DFT results

* a free-standing (001) film of 6 cation layers cut from polar orthorhombic (Pca21) Hf0.5Zr0.5O2, polar axis c, Hf and Zr in alternate planes, with 1 × (O replaced by N on the positive face and O replaced by F on the negative face) per 26 Å² cell: HSE06 on r²SCAN+rVV10 geometries (remark: not checked against measurements) surface energy (mean of both faces, relative to the crystal and free HF and NH3 and H2O at 0 K) 2.12 J/m², energy relative to the bulk monoclinic (P21/c) phase and free HF and NH3 and H2O at 0 K 650.3 meV per cation, energy of the crystal that it was cut from relative to the bulk monoclinic (P21/c) phase 67.1 meV per cation, vacuum level at the polarization's positive face minus that at its negative face 0.56 eV
* a free-standing (101) film of 12 cation layers cut from monoclinic (P21/c) HfO2, bare: r²SCAN+rVV10 (remark: not checked against measurements) surface energy (mean of both faces) 2.13 J/m², energy relative to the bulk monoclinic (P21/c) phase 452.2 meV per cation, magnitude of the difference between its faces' vacuum levels 0.01 eV
* a free-standing (110) film of 3 cation layers cut from monoclinic (P21/c) ZrO2, bare: PBEsol on r²SCAN+rVV10 geometries (remark: not checked against measurements) surface energy (mean of both faces) 1.71 J/m², energy relative to the bulk monoclinic (P21/c) phase 1370.4 meV per cation, magnitude of the difference between its faces' vacuum levels 0.09 eV